Computed values

Formula	Symmetry	Case	Functional	Result
Au₂SiP₂	Cmcm	under 3 GPa pressure	LDA	density of states within about 0.2 eV of the Fermi level 0.307 states/eV per atom
TaVO₅	Pmn2₁	ε_biax = +3% in the (100) plane	PBEsol0	calculated band gap 4.00 eV
CdPbO₂	P4mm	under 3 GPa pressure	PBEsol	volume 16.1 Å³ per atom
ordered Hf₀.₂₅Zr₀.₇₅S₂	Pm	-	PBE	energy of formation -1.58 eV per atom
ordered In₀.₇₅Ga₀.₂₅N	Pm	-	CHGNet 0.3.0+D3(BJ) (machine-learned potential)	volume 14.5 Å³ per atom
GaBP₂	R3m	-	PET-MAD-S 1.6 (machine-learned potential)	elastic constant C44 75.56 GPa; Poisson's ratio (Hill average) 0.207; Vickers hardness (empirical estimate) 12.27 GPa; longitudinal speed of sound in a polycrystal 7.644 km/s; transverse speed of sound in a polycrystal 4.646 km/s; elastic Debye temperature 610.1 K
In₂Ge₂O₇ (indium digermanate)	Fd3̄m	under 6 GPa pressure	PBEsol	lattice constant a 9.680 Å; density 7.131 g/cm³; mean distance to the nearest neighbour 1.937 Å; shortest distance from Ge to its first shell of neighbours 1.877 Å; longest distance from Ge to its first shell of neighbours 1.877 Å; change in volume -2.616 %
Ti2Ta2NbCo5	P4/mmm	+1.5% biaxial strain in the (110) plane	PBEsol	lattice constant a 2.807 Å; lattice constant c 16.92 Å; density 10.53 g/cm³; mean distance to the nearest neighbour 2.544 Å; shortest distance from Co to its first shell of neighbours 2.459 Å; strain normal to the (110) plane -2.252 %